We ran ωB97X-D3(BJ) on the exit-channel complex of the gas-phase IrF6 + AlCl3 → IrClF5 + AlCl2F ligand exchange (multiplicity = 4) and found that its F-Cl Mayer bond order (additional bond between the two reactants) is 0.13, its total Hirshfeld charge on the first reactant's atoms is -0.43 e and its net spin population on the first reactant's atoms is 1.67.